formula & symmetry & expt. & method & result \\
\hline
Y$_{6}$PtBr$_{10}$ & P-1 & - & r2SCAN+rVV10 & mass density 4.82 g/cm3; formation energy with respect to competing phases -22 meV/atom; cohesive energy of the solid 4.66 eV atom⁻¹ \\
Li$_{4}$H & R-3m & - & r²SCAN & mass density 0.63 g/cm3; formation energy with respect to competing phases 42 meV/atom; cohesive energy of the solid 1.87 eV atom⁻¹; electronic density of states at the Fermi level N(E$_{F}$) 0.27 per eV per atom \\
bismoclite (BiOCl) & - & density 7.72 g/cm³ (288 K) & r2SCAN+D4 & mass density 7.70 g/cm3 \\
BaZn$_{2}$ & P6/mmm & - & r2SCAN+rVV10 & mass density 5.38 g/cm3; cohesive energy of the solid 2.05 eV atom⁻¹; electronic density of states at the Fermi level N(E$_{F}$) 0.674 per eV per atom \\
LiNiSn & R-3m & - & PBEsol & mass density 6.06 g/cm3; electronic density of states at the Fermi level N(E$_{F}$) 0.41 per eV per atom \\
TlLaSe$_{2}$ & P6$_{3}$/mmc & - & r2SCAN+rVV10 & mass density 6.55 g/cm3; formation energy with respect to competing phases 7 meV/atom; cohesive energy of the solid 4.63 eV atom⁻¹ \\
Lu2SbHO2 & Fmm2 & - & r2SCAN+D3 & mass density 8.99 g/cm3; formation energy with respect to competing phases 131 meV/atom; electronic density of states at the Fermi level N(E$_{F}$) 0.20 per eV per atom \\
Li$_{5}$S$_{2}$Br & P3m1 & - & r²SCAN & mass density 2.07 g/cm3; formation energy with respect to competing phases 35 meV/atom; cohesive energy of the solid 3.42 eV atom⁻¹ \\
Y$_{2}$NiSb$_{4}$ & P-4m2 & - & r2SCAN+rVV10 & mass density 6.97 g/cm3; formation energy with respect to competing phases 33 meV/atom; cohesive energy of the solid 4.40 eV atom⁻¹; electronic density of states at the Fermi level N(E$_{F}$) 0.41 per eV per atom \\
K$_{3}$As & P6$_{3}$/mmc & density 2.14 g/cm³ (hexagonal, calculated from crystal structure) & vdW-DF-cx & mass density 2.17 g/cm3; formation energy with respect to competing phases -73 meV/atom \\
RhPdPb$_{4}$ & I422 & - & r²SCAN & mass density 12.55 g/cm3; formation energy with respect to competing phases 18 meV/atom; cohesive energy of the solid 3.62 eV atom⁻¹; electronic density of states at the Fermi level N(E$_{F}$) 0.53 per eV per atom \\
TiGeO$_{4}$ & Cmcm & - & r²SCAN & mass density 4.39 g/cm3; formation energy with respect to competing phases 144 meV/atom; cohesive energy of the solid 5.72 eV atom⁻¹ \\
Na2ZnH4 & I4/mmm & - & r2SCAN+rVV10 & mass density 2.53 g/cm3; formation energy with respect to competing phases 79 meV/atom; cohesive energy of the solid 2.06 eV atom⁻¹ \\
BaGaSiH & P3m1 & - & r2SCAN+D3 & mass density 4.81 g/cm3 \\
Li$_{2}$O & Fm-3m & density 2.013 g/cm³ (CaF2 type) & PBEsol & mass density 2.07 g/cm3 \\
RaGa$_{2}$ & P6/mmm & - & r²SCAN & mass density 6.62 g/cm3; formation energy with respect to competing phases -47 meV/atom; cohesive energy of the solid 2.84 eV atom⁻¹; electronic density of states at the Fermi level N(E$_{F}$) 0.61 per eV per atom \\